Simulation summary

When a neutral Sc vacancy (3-fold site) in Sc6InS4 (space group P21/m) (44-atom cell) is calculated with BEEF-vdW, the density of states within about 0.4 eV of the Fermi energy is 0.602 states/eV per atom.

When a P atom occupying a Te lattice site (P<sub>Te</sub>) in magnesium telluride (MgTe) (space group #216) (site fraction 1/16) is calculated with PET-OMat-S (machine-learned potential), the energy of substitution is 1.19 eV.

When CsRbAuCl (space group #160) is calculated with HSE06, the computed bandgap energy is 3.26 eV.

When a (10-10)-oriented Rb<sub>2</sub>NaIrBr<sub>6</sub> surface (space group #164) (t<sub>film</sub> = 12.7 Å) is calculated with r2SCAN+SOC, the computed bandgap energy is 1.93 eV.

We ran PET-OMat-S (machine-learned potential) on Sc3Pt2Al (space group Immm) and found that its formation enthalpy is -1.01 eV per atom.

We ran r2SCAN on a (110)-oriented TlPS<sub>3</sub> surface (space group #71) (t<sub>film</sub> = 10.2 Å) and found that its surface energy γ is 0.08 J/m².

We ran HISS+SOC on a (100)-oriented MgPb<sub>4</sub>Se<sub>5</sub> surface (space group #12) (t<sub>film</sub> = 6.1 Å) and found that its computed bandgap energy is 1.33 eV.

We ran PBEsol on a (100) film of Ca2Au2Al (about 15 Å thick (on the ordered crystal's own axes)) and found that its density of states within about 0.2 eV of the Fermi energy is 0.517 states/eV per atom.